DFT results

| compound | space group | case | method | film refractive index at 193 nm | k (film, λ = 193 nm) |
|---|---|---|---|---|---|
| Ag2GaBSe4 | I-4 | gap: HSE06, wavelength: 193, period: 100, width: 30, height: 300 | r2SCAN with the gap of HSE06, with independent particles | 2.34 | 1.78 |
| alpha-BaCu2S2 | - | gap: HSE06, wavelength: 193, period: 100, width: 30, height: 100 | r2SCAN with the gap of HSE06, with independent particles | 2.22 | 1.19 |
| layered perovskite Ca3Ti2O7 | - | gap: G0W0, wavelength: 193, period: 100, width: 30, height: 150 | r2SCAN with the gap of G0W0@r2SCAN, with independent particles | 2.41 | 1.32 |
| ErBO3 | C2/c | gap: HSE06, wavelength: 193, period: 100, width: 30, height: 118 | r2SCAN with the gap of HSE06, with independent particles | 2.00 | 0.00 |
| GeSiS3 | P21/c | gap: G0W0, wavelength: 193, period: 100, width: 30, height: 150 | r2SCAN with the gap of G0W0@r2SCAN, with independent particles | 2.71 | 1.38 |
| Ca3FeRhO6 (calcium iron rhodium oxide) | R-3c | gap: G0W0, wavelength: 193, period: 100, width: 30, height: 150 | r2SCAN with the gap of VASP's G0W0@r2SCAN, with independent particles | 2.88 | 0.98 |
| ZrAuGa intermetallic | P-6m2 | gap: HSE06, wavelength: 193, period: 100, width: 30, height: 150 | PBEsol, with independent particles | 1.47 | 2.58 |
| Sr2GaNbO6 (strontium gallium niobium oxide) | I4/m | gap: HSE06, wavelength: 193, period: 100, width: 30, height: 200 | r2SCAN+U with the gap of HSE06, with independent particles | 2.16 | 1.23 |
| Sc2OI3 | C2/m | gap: own, wavelength: 193, period: 100, width: 30, height: 150 | r2SCAN+rVV10, with independent particles | 1.86 | 1.18 |
| BaGeS3 | P21/c | gap: G0W0, wavelength: 193, period: 100, width: 30, height: 150 | r2SCAN with the gap of G0W0@r2SCAN, with independent particles | 2.86 | 0.83 |
| Pb3GeO5 | P21 | gap: own, wavelength: 193, period: 100, width: 30, height: 150 | r2SCAN+rVV10, with independent particles | 2.04 | 1.38 |
| Na2FeF5 (sodium iron fluoride) | C2/c | gap: G0W0, wavelength: 193, period: 100, width: 30, height: 150 | r2SCAN+U with the gap of VASP's G0W0@r2SCAN, with independent particles | 1.54 | 0.00 |